{"formula": "antipolar orthorhombic (Pbca) ZrO2 with Nb on 3.12% of the cation sites and N on 1.56% of the anion sites", "case": "stress-free, one quasi-random Zr31NbO63N cell", "xc": "r²SCAN+rVV10", "mean Bader charge on Nb atoms [e]": 2.70, "mean Bader charge on Zr atoms [e]": 2.69, "mean Bader charge on O atoms [e]": -1.34, "mean Bader charge on N atoms [e]": -1.47}
{"formula": "4H-carborundum", "case": "N-vacancy pair (N_C–V_Si), 4H polytype, charge 0, spin 3/2, on the hexagonal site of C and the quasi-cubic site of Si, about Cs symmetry, nucleus: Si with 4 C at 1.84 to 1.89 Å, 1.84 Å from the atom with the most spin, mean of 3 alike", "xc": "PBEsol on HSE06 geometries", "remark": "a state with opposed spins is lower; not HSE06's ground state", "spin-up minus spin-down electron count in the atom's Voronoi cell [electrons]": 0.014}
{"formula": "α-cristobalite SiO2(101) with 4.9 Si-H per nm²", "case": "reaction HfCl4 → HfCl3* + Cl* (opening one of the surface's Si-O bonds), 1.63 nm² cell", "xc": "r²SCAN+rVV10", "bond distance of the new Hf-O bond in the final state [angstrom]": 1.91, "bond distance of the new Cl-Si bond in the final state [angstrom]": 2.03}
{"formula": "the reaction Rh(cod)(Cp)* + O* → Rh(cod)* + cyclo[CH(O)CHCHCHCH]* on Rh(111) precovered with 5.1 O per nm²", "case": "1.57 nm² cell, cod: 1,5-cyclooctadiene", "xc": "RPBE//rev-vdW-DF2", "remark": "the path may rise further; only an estimate, as no saddle converged", "barrier height from the separately adsorbed reactants [eV]": 1.11}
{"formula": "substrate-free HfO2 film 6 cation layers thick, cut parallel to the (100) plane of the monoclinic P21/c crystal", "case": "bare slab, in-plane cell relaxed, areas from the unrelaxed cell", "xc": "HSE06 on r²SCAN+rVV10 geometries", "remark": "this method missed its lab check; the k-mesh can miss a band edge", "ionisation energy from the bulk band edge (mean of both faces) [eV]": 8.68}
{"formula": "ordered Hf0.5Zr0.5O2", "sg": "Pc", "case": "Fe-on-Hf substitution, polar orthorhombic phase, Hf and Zr in alternate (001) planes, charge +2, spin 2, about C1 symmetry, nucleus: Zr with 7 O at 2.01 to 2.35 Å, 3.28 Å from the atom with the most spin", "xc": "r²SCAN on HSE06 geometries", "remark": "hardly checked against measurements for such a metal; a lower, rearranged state exists; the ground state is unsure; the isotropic part lacks core polarization; in a test radical the isotropic part was over 25% off the all-electron value", "b(⁹¹Zr) (axial hf coupling, A∥ = a + 2b) [MHz]": -0.69}
{"formula": "clean Cu(111) compared with amorphous SiO2 with an OH density of 4.1 nm⁻²", "case": "initial uptake of tetrakis(dimethylamido)titanium with no inhibitor, gas-phase precursor at a pressure of 10 Pa", "xc": "transition-state theory on rev-vdW-DF2//r²SCAN+rVV10 (no better than guessing on published processes)", "remark": "this method missed its lab check on sticking probabilities; first steps on ideal surfaces, not a film's selectivity; one patch of a glass that a learned potential made; the slab has a lower form; this approach missed its lab check on selectivity; uptake on Cu(111) may be too high; uptake on SiO2 may be too high", "log10 of the uptake rate ratio of Cu(111) to SiO2 at 150 °C": -6.4, "log10 of the uptake rate ratio of Cu(111) to SiO2 at 250 °C": -6.3, "log10 of the uptake rate ratio of Cu(111) to SiO2 at 350 °C": -5.1}
{"formula": "the reaction TaCp(CO)4(g) + Si2H6(g) → TaSi2(s) + 5/2 C2H4(g) + 4 CO(g) + 1/2 H2(g)", "xc": "r²SCAN+rVV10//rev-vdW-DF2", "remark": "this method missed its lab check, putting depositions too far uphill", "reaction energy (electronic) [eV]": 2.07, "Gibbs free energy of reaction at 200 °C and 1 bar partial pressure of each gas [eV]": -1.28, "Gibbs free energy of reaction at 300 °C and 1 bar partial pressure of each gas [eV]": -1.98, "Gibbs free energy of reaction at 400 °C and 1 bar partial pressure of each gas [eV]": -2.67}
{"formula": "polar Pca2₁ phase of Hf0.5Zr0.5O2 doped with N on 9.38% of anion sites and compensated by vacancies on 4.69% of O sites", "case": "cell and ions relaxed to zero stress, single Hf16Zr16O55N6 SQS cell, single-domain state, 1 along the long axis, 3 along P measured from the fluorite phase", "xc": "r²SCAN+rVV10", "remark": "a more distorted form of the stress-free polar phase is lower", "clamped-ion piezoelectric constant e33 [C m⁻²]": 0.49, "e33, ionic part [C m⁻²]": -1.29, "clamped-ion elastic constant C33 [GPa]": 441}
{"formula": "Al in place of one Si atom 2.1 Å below the Ru/Si-terminated CsCl-type RuSi(110) surface", "xc": "BEEF-vdW on rescaled rev-vdW-DF2 geometries", "remark": "the same calculation in rev-vdW-DF2 missed its lab check on pure metals", "reaction energy ΔE for host + Al(s) → Al-substituted host + Si(s) [eV]": -0.38, "segregation energy E_seg with respect to the same type of site at a depth of 4.2 Å (negative if this site is favoured) [eV]": 0.11}
{"formula": "amorphous Ga2O3 (a-Ga2O3)", "case": "O vacancy holding one H (charge 0; as H on metal; the missing O was bonded to 3 Ga; nearest metals Ga at 1.4 Å, Ga at 1.8 Å, Ga at 2.6 Å, Ga at 3.4 Å and Ga at 3.5 Å)", "xc": "HSE06 on r²SCAN geometries", "remark": "not checked against measurements; a learned potential made the glass; this form is never the stable one in HSE06", "rms EPR linewidth ΔB_rms (whole pattern, In, Ga and H hyperfine structure) [mT]": 88.7, "standard deviation of the complete electron paramagnetic resonance line shape from hyperfine coupling to all indium, gallium and hydrogen nuclei but the single largest contributor [mT]": 14.2, "spin delocalization (participation ratio, fraction of the ~180-atom cell)": 0.031}
{"formula": "the reaction HI* → H* + I* on Sc/Si-terminated ScSi(010) (axes c < a < b)", "xc": "harmonic transition-state theory on rev-vdW-DF2", "remark": "this method missed its lab check on barriers; the program warned about an electronic state; the saddle is mainly another motion than the bond's breaking", "log10 of the reverse rate constant in s⁻¹ at 300 °C, per site at unit coverages": -8.6}
{"formula": "2×1-reconstructed Si(001) with rebonded SB steps, otherwise H-terminated", "case": "reaction SiH3Cl(g) → SiH3* + Cl* (dissociative adsorption) at the two atoms of the upper terrace's last dimer (bare Si and bare Si), 4.73 nm² supercell", "xc": "HSE06-D3(BJ)//r²SCAN+rVV10", "remark": "r2SCAN+rVV10 missed its lab check on barriers", "barrier height referenced to the adsorbed state [eV]": 0.13, "relative energy of the transition state (zero = separated reactants) [eV]": -0.28, "reverse activation barrier Ea(rev) [eV]": 2.17, "energetic span δE, max(Ej − Ei) with state j after state i [eV]": 0.13}
{"formula": "N on O's site in amorphous Ga-Zn oxide (Ga:Zn = 1:2)", "case": "at an O site originally bonded to Ga at 1.82 Å, Zn at 1.92 Å, Zn at 1.99 Å", "xc": "DD-PBE0", "remark": "a learned potential made the glass; not checked against measurements, and a related check on crystals missed; a single hole may be bound too weakly; one site in one model", "effective electron correlation energy (U) [eV]": 1.15}
{"formula": "a shorted capacitor of polar (Pca21) Hf0.5Zr0.5O2 (111) between Ru(0001) electrodes", "case": "6 cation planes thick, ordered alloy, hcp Ru strained to fit the film, abrupt single-domain model, polarization counted from cubic fluorite, polarized from bottom to top, with one added H atom just under cation plane 6 from the bottom (by its place in the cubic fluorite), one per 45 Å², neutral cell", "xc": "RPBE on r²SCAN+rVV10 geometries", "remark": "not checked against measurements", "formation energy of the added H (relative to H2 at 0 K, uncorrected) [eV]": 0.81}
{"formula": "P42/mnm SnO2 with [Mo_Sn] = 1.1×10²¹ cm⁻³ (4.17% of Sn sites)", "case": "without spin-orbit coupling, periodic arrangement of neutral dopant atoms, undoped bulk r2SCAN cell dimensions", "xc": "r2SCAN", "remark": "not checked against measurements; dopant states pin the Fermi level, so the carrier count is an estimate", "EF relative to the CB edge (undoped host, rigid bands, equal number of added electrons) [eV]": 0.286, "electronic density of states at EF from the undoped band structure, rigidly filled with the same number of conduction electrons [per eV per cm³]": 4.6e+20}